Computed values

With PBEsol, we obtain for In4SbP3 (space group P-43m) a mixing enthalpy with respect to F4̄3m InP and F4̄3m InSb of 41.50 meV/atom.